First-principles data

Task: estimate the HISS result for orthorhombic YbBr2(010) (Pbca, No. 61) (13.5 Å film).
Answer: calculated energy band gap 3.91 eV

Q: What does r²SCAN+D3(BJ) give for a two-dimensional crystal of monoclinic Pt2SSe3 (Pm, No. 6) (2 layers)?
A: The calculated energy band gap is 0.70 eV.